DFT results

formula & symmetry & functional & shear modulus [GPa] & Young's modulus [GPa] \\
\hline
Zr2SiAsSe2 & P-4m2 & r²SCAN & 53 & 134 \\
NiMoN2 & P6_3/mmc & r²SCAN & 157 & 398 \\
Ag2HgSnTe4 & I-42m & r2SCAN+rVV10 & 13 & 34 \\
Ba4SrAs4 & Cmce & r²SCAN & 20 & 51 \\
La15MoO16Se3S8Cl & Pm & r²SCAN & 32 & 85 \\
Ir2AgP2Cl & I4/mmm & PBEsol & 35 & 96 \\
Mn4FeGa3 & P4/mmm & r²SCAN & 63 & 155 \\
NaMg3Ti7SiO16 & P1 & r2SCAN+U & 67 & 176 \\
Ru3IrZnGa3 & R-3m & r²SCAN & 105 & 272 \\
PtSn4Te2 & P-3m1 & r²SCAN & 10 & 29 \\
Rb2Ba5F12 & R-3m & r2SCAN+rVV10 & 19 & 51 \\
LiBa4Ta3N8 & P2_1/c & r²SCAN & 34 & 87 \\
LiHgSi3B3O12 & P-1 & r²SCAN & 53 & 133 \\
Pd2GaGe & P2_1 & r²SCAN & 45 & 122 \\
Na2PtCuAl4Si2 & I4/mmm & r²SCAN & 40.4 & 99.4 \\
Ca2GaSb(BO3)4 & P-1 & r²SCAN & 62 & 160 \\
Mn2Ga2S5 & P-3m1 & r2SCAN+rVV10 & 26 & 65 \\
CdIr2Se4 & Fd-3m & r²SCAN & 37 & 99 \\
alumotantite (aluminum tantalate) & - & r²SCAN & 145 & 367 \\
Sc2AsSe & R-3m & r²SCAN & 59 & 144 \\
V3Pt4 & I4/mmm & r²SCAN & 117 & 299 \\
MoIr & P4/mmm & r²SCAN & 195 & 489 \\
Mo5ReSi2 & P4mm & PBEsol & 142 & 363 \\
Mg2NiIr2Ga & Cmcm & r²SCAN & 64 & 170 \\